r2SCAN meta-GGA gives ZrPS (space group Immm) a plasma frequency of 1.75 eV, an rms electron group velocity at E_F of 3.55 ×10⁵ m/s, a figure of merit ρ_0λ of 62.9 ×10⁻¹⁶ Ω m², a minimum plasma frequency of 0.81 eV, a largest intraband plasma frequency of 2.77 eV and a product of resistivity and electron mean free path along the most favourable axis of 27.0 ×10⁻¹⁶ Ω m². r2SCAN meta-GGA gives Ni9Ca2Sr (space group R-3m) a plasma frequency of 2.96 eV, an rms electron group velocity at E_F of 2.67 ×10⁵ m/s, a figure of merit ρ_0λ of 17.1 ×10⁻¹⁶ Ω m², a minimum plasma frequency of 2.65 eV, a largest intraband plasma frequency of 3.10 eV and a product of resistivity and electron mean free path along the most favourable axis of 15.9 ×10⁻¹⁶ Ω m². r2SCAN meta-GGA gives Al2InZnY4 (space group R-3m) a plasma frequency of 3.28 eV, an rms electron group velocity at E_F of 5.09 ×10⁵ m/s, a figure of merit ρ_0λ of 25.6 ×10⁻¹⁶ Ω m², a minimum plasma frequency of 3.10 eV, a largest intraband plasma frequency of 3.37 eV and a product of resistivity and electron mean free path along the most favourable axis of 24.1 ×10⁻¹⁶ Ω m². r2SCAN meta-GGA predicts that Rh3Co3W2 (space group Pm) has a plasma frequency of 2.65 eV, an rms electron group velocity at E_F of 2.44 ×10⁵ m/s, a figure of merit ρ_0λ of 19.6 ×10⁻¹⁶ Ω m², a minimum plasma frequency of 2.26 eV, a largest intraband plasma frequency of 3.06 eV and a product of resistivity and electron mean free path along the most favourable axis of 14.1 ×10⁻¹⁶ Ω m². r2SCAN meta-GGA gives Nb6NiAl2 (space group P-62m) a plasma frequency of 2.85 eV, an rms electron group velocity at E_F of 2.78 ×10⁵ m/s, a figure of merit ρ_0λ of 18.1 ×10⁻¹⁶ Ω m², a minimum plasma frequency of 2.02 eV, a largest intraband plasma frequency of 4.02 eV and a product of resistivity and electron mean free path along the most favourable axis of 9.94 ×10⁻¹⁶ Ω m². r2SCAN meta-GGA predicts that Ga2ZnTi6 (space group C2/m) has a plasma frequency of 2.75 eV, an rms electron group velocity at E_F of 2.56 ×10⁵ m/s, a figure of merit ρ_0λ of 17.9 ×10⁻¹⁶ Ω m², a minimum plasma frequency of 1.48 eV, a largest intraband plasma frequency of 3.96 eV and a product of resistivity and electron mean free path along the most favourable axis of 9.30 ×10⁻¹⁶ Ω m². r2SCAN+rVV10 gives CuAgYTe3 (space group P21/m) a plasma frequency of 2.22 eV, an rms electron group velocity at E_F of 3.18 ×10⁵ m/s, a figure of merit ρ_0λ of 35.5 ×10⁻¹⁶ Ω m², a minimum plasma frequency of 1.33 eV, a largest intraband plasma frequency of 2.59 eV and a product of resistivity and electron mean free path along the most favourable axis of 26.9 ×10⁻¹⁶ Ω m². r2SCAN meta-GGA predicts that ZnTa2Ti2 (space group Fmmm) has a plasma frequency of 4.55 eV, an rms electron group velocity at E_F of 3.87 ×10⁵ m/s, a figure of merit ρ_0λ of 9.91 ×10⁻¹⁶ Ω m², a minimum plasma frequency of 2.79 eV, a largest intraband plasma frequency of 5.69 eV and a product of resistivity and electron mean free path along the most favourable axis of 6.35 ×10⁻¹⁶ Ω m². r2SCAN meta-GGA predicts that Ag4YCa (space group Cmmm) has a plasma frequency of 4.65 eV, an rms electron group velocity at E_F of 6.14 ×10⁵ m/s, a figure of merit ρ_0λ of 15.1 ×10⁻¹⁶ Ω m², a minimum plasma frequency of 4.53 eV, a largest intraband plasma frequency of 4.80 eV and a product of resistivity and electron mean free path along the most favourable axis of 14.6 ×10⁻¹⁶ Ω m². r2SCAN meta-GGA predicts that ScHf2Zr4 (space group R-3m) has a plasma frequency of 3.10 eV, an rms electron group velocity at E_F of 3.11 ×10⁵ m/s, a figure of merit ρ_0λ of 17.9 ×10⁻¹⁶ Ω m², a minimum plasma frequency of 2.26 eV, a largest intraband plasma frequency of 3.44 eV and a product of resistivity and electron mean free path along the most favourable axis of 15.2 ×10⁻¹⁶ Ω m². r2SCAN meta-GGA gives PtMoNb6 (space group I4/mmm) a plasma frequency of 4.73 eV, an rms electron group velocity at E_F of 4.28 ×10⁵ m/s, a figure of merit ρ_0λ of 11.4 ×10⁻¹⁶ Ω m², a minimum plasma frequency of 4.05 eV, a largest intraband plasma frequency of 5.03 eV and a product of resistivity and electron mean free path along the most favourable axis of 10.1 ×10⁻¹⁶ Ω m². r2SCAN meta-GGA gives In4Ni2Tm5 (space group Pbam) a plasma frequency of 3.09 eV, an rms electron group velocity at E_F of 3.79 ×10⁵ m/s, a figure of merit ρ_0λ of 21.5 ×10⁻¹⁶ Ω m², a minimum plasma frequency of 1.80 eV, a largest intraband plasma frequency of 4.35 eV and a product of resistivity and electron mean free path along the most favourable axis of 12.4 ×10⁻¹⁶ Ω m².